Calculated properties

crystal; symmetry; case; theory; result
scheelite-type LuVO4; I41/a; +1.2% biaxial strain in the (110) plane; SevenNet-0 (machine-learned potential); "strain energy Es 2.063 meV per atom; ⟨σ∥⟩ (tension positive) 2.379 GPa"
Rb2TeS2F4; C2/m; -; r²SCAN+D4; static dielectric constant 6.0